With PBE-D4, we obtain for Mg(pyrazine)[Pt(CN)4] at −1.1% strain a host–guest binding energy for SO₂ of 69.6 kJ/mol, a host–guest binding energy for CO₂ of 39.8 kJ/mol, a mass density (ρ) of 1.69 g/cm^3 and a PLD of 4.0 angstrom.